Ca3Cu2Zn2As4 in P-3m1, No. 164; DFT-r2SCAN (remark: without LO-TO splitting); highest zone-center phonon frequency 247 cm-1
orthorhombic KClO4, holes; HSE06+SOC (remark: The holes are so heavy that they may hop rather than move in bands, which the calculation assumes); Seebeck coefficient at 900 K (doping 1e+18 per cm³) 920 μV/K; Seebeck coefficient at 900 K (doping 1e+19 per cm³) 721 μV/K; Seebeck coefficient at 900 K (doping 1e+20 per cm³) 523 μV/K; Seebeck coefficient at 900 K (doping 1e+21 per cm³) 325 μV/K
SrMn3(PO4)3 in Imma, at 300 K; r²SCAN+U; frequency below which heat is carried in 100 nm grains (50%) 73 cm-1; frequency below which heat is carried in 100 nm grains (90%) 320 cm-1
BaAu2O4 in I4_1/a, No. 88; r²SCAN+SOC (remark: The holes are so heavy that they may hop rather than move in bands, which the calculation assumes); undoped Seebeck coefficient (900 K) 144 μV/K
Sr2Bi2O2Se3 in C2/m, No. 12; DFT-r2SCAN; electronic permittivity 8.41; ionic permittivity 34.3; refractive index 2.90; birefringence 1.094; reflectance below the gap 0.237; electronic polarisability 37.9 Å³ per formula unit
Cs2Au2SnS4 in Fddd, No. 70; r²SCAN+rVV10 (remark: without LO-TO splitting); highest zone-center phonon frequency 348 cm-1
MnAsSe4 in C2/m, No. 12, T = 300 K; r²SCAN+rVV10 (remark: metallic, and in good metals electrons carry most of the heat; the lattice part leaves out scattering by electrons, so may be too high); lattice thermal conductivity (a) 1.8 W/(m K); lattice thermal conductivity (b) 14 W/(m K); lattice thermal conductivity (c) 14 W/(m K)
CrNiAs in P-62m; DFT-PBEsol; resistivity at 300 K (a) 130 μΩ cm; resistivity at 300 K (c) 56 μΩ cm
CuScZrSe4 in Imma, No. 74; HSE06+SOC; undoped Seebeck coefficient (a, 300 K) -18 μV/K; undoped Seebeck coefficient (a, 600 K) -12 μV/K; undoped Seebeck coefficient (a, 900 K) -20 μV/K; undoped Seebeck coefficient (b, 300 K) -235 μV/K; undoped Seebeck coefficient (b, 600 K) -111 μV/K; undoped Seebeck coefficient (b, 900 K) -68 μV/K
CuAu-ordered GaAs0.5P0.5 in P-4m2, No. 115; DFT-r2SCAN; mean linear thermal expansion (100 K) 2.2 ppm/K; mean linear thermal expansion (200 K) 4.9 ppm/K; mean linear thermal expansion (300 K) 5.9 ppm/K; mean linear thermal expansion (400 K) 6.3 ppm/K; mean linear thermal expansion (500 K) 6.5 ppm/K; mean linear thermal expansion (700 K) 6.7 ppm/K; vs experiment: GaAs0.5P0.5 (alloy, F-43m): linear thermal expansion coefficient 5.91 10⁻⁶/K (lattice constant measurements)
Ti2TeSe6 in C2/m, No. 12; HSE06+SOC; undoped Seebeck coefficient with scattering by density of states (300 K) 437 μV/K; undoped Seebeck coefficient with scattering by density of states (600 K) 274 μV/K; undoped Seebeck coefficient with scattering by density of states (900 K) 205 μV/K
Cs4Bi2MnCl12 in R-3m; DFT-HSE06; electronic permittivity 3.18; refractive index 1.78; birefringence 0.001; reflectance below the gap 0.079; electronic polarisability 59.5 Å³ per formula unit